Simulation summary

## tetragonal O3SrTi, missing O atom complexed with H at an interstitial site, charge state +1, Cs symmetry, close to C2v
DFT-r2SCAN results
remark: the perfect host has unstable modes in r2SCAN; the H fills the vacancy
H–Ti separation averaged over 2 neighbours of the defect's hydrogen atom (70-site supercell, single-k-point sampling): 2.052 Å
net integrated spin magnetization: 0 μB